formula	space group	theory	R at λ = 450 nm [%]	R at λ = 550 nm [%]	R at λ = 633 nm [%]	R at λ = 650 nm [%]
MgAgGa2	C2/c	r2SCAN meta-GGA	77	77	78	79
ScRuPdIn	F-43m	r2SCAN meta-GGA	46	48	46	48